Simulation summary

formula & system & method & remark & Gibbs energy of reaction at 25 °C [kJ/mol] \\
\hline
formation of HCl and SiH$_{3}$(OGeH$_{3}$) from HOCl and SiH$_{3}$(GeH$_{3}$) in aqueous solution & purely implicit solvation in pure water, undissociated molecules at 1 M & LC-ωPBE-D3(BJ)/SMD//B3LYP-D4 & checked against only a few measurements & -339.6 \\
formation of NH$_{3}$ and ZrF$_{3}$(OOH) from H$_{2}$O$_{2}$ and ZrF$_{3}$(NH$_{2}$) in aqueous solution & purely implicit solvation in pure water, undissociated molecules at 1 M & r²SCAN-D4/SMD//B3LYP-D4 & checked against only a few measurements & -82.0 \\
the aqueous reaction S(O)2(OH)(OOH) + SiH2(OH)(PH2) → H2SO4 + SiH2(OH)(OPH2) & undissociated molecules at 1 mol/L in pure water, no explicit solvent & PBE0-D3(BJ)/SMD//B3LYP-D4 & checked against only a few measurements & -398.9 \\
formation of HCl and GeH$_{2}$(OH)(SiH$_{3}$) from HOCl and SiH$_{3}$(GeH$_{3}$) in aqueous solution & purely implicit solvation in pure water, undissociated molecules at 1 M & LC-ωPBE-D3(BJ)/SMD//B3LYP-D4 & checked against only a few measurements & -271.1 \\